At the r2SCAN level, MgHf(001) (space group P4/nmm) (remark: on (001), next to Mg) shows a r²SCAN co-adsorption energy of adjacent H2O fragments of -1.97 eV. According to r2SCAN, NaSrFe4As4(010) (space group Cmmm) (remark: on (010), O next to Na and Sr, H to As) has a r²SCAN co-adsorption energy of adjacent H2O fragments of -0.68 eV. At the r2SCAN level, Mn4N3(100) (space group I4/mmm) (remark: on (100), O next to Mn, H to N) shows a r²SCAN co-adsorption energy of adjacent H2O fragments of -0.22 eV. At the r2SCAN level, TiPd3In(110) (space group P4/mmm) (remark: on (110), next to Ti) shows a r²SCAN co-adsorption energy of adjacent H2O fragments of -2.83 eV. According to r2SCAN, Ta4GeB(001) (space group P4/nbm) (remark: on (001), next to Ta) has a r²SCAN co-adsorption energy of adjacent H2O fragments of -2.54 eV. According to r2SCAN, the (112) surface of Cu2HgSnTe4 (space group I-42m) (remark: on the Cu2HgSn side of (112), O next to Cu and Sn, H to Cu and Te) has a r²SCAN co-adsorption energy of adjacent H2O fragments of 0.92 eV. At the r2SCAN level, MoIr2(010) (space group Pnma) (remark: on (010), O next to Mo, H to Ir) shows a r²SCAN co-adsorption energy of adjacent H2O fragments of -1.67 eV. At the r2SCAN level, Ti5VC4(100) (space group C2/m) (remark: on (100), O next to Ti, H to C) shows a r²SCAN co-adsorption energy of adjacent H2O fragments of -1.95 eV. At the r2SCAN level, the (10-10) surface of CaNd5In3 (space group P-62m) (remark: on the CaNdIn side of (10−10), O next to Ca and Nd, H to Ca, In and Nd) shows a r²SCAN co-adsorption energy of adjacent H2O fragments of -3.27 eV. At the r2SCAN level, Zr2Nb2C3(31-1) (space group C2/m) (remark: on (31−1), next to Nb and Zr) shows a r²SCAN co-adsorption energy of adjacent H2O fragments of -2.47 eV. According to r2SCAN, the (013) surface of Sc3AsS (space group Pnma) (remark: on (013), next to Sc) has a r²SCAN co-adsorption energy of adjacent H2O fragments of -4.26 eV. According to r2SCAN, ScCoGe(101) (space group Pnma) (remark: on (101), next to Co and Sc) has a r²SCAN co-adsorption energy of adjacent H2O fragments of -3.19 eV. At the r2SCAN level, Ti2Ta2C3(001) (space group C2/m) (remark: on (001), next to Ta and Ti) shows a r²SCAN co-adsorption energy of adjacent H2O fragments of -3.87 eV. According to r2SCAN, Fe3InGe2(0001) (space group P6/mmm) (remark: on the Fe3In side of (0001), next to Fe) has a r²SCAN co-adsorption energy of adjacent H2O fragments of -1.39 eV. According to r2SCAN, ScTi9N9(-121) (space group P-1) (remark: on (−121), O next to Sc, H to N) has a r²SCAN co-adsorption energy of adjacent H2O fragments of -0.68 eV.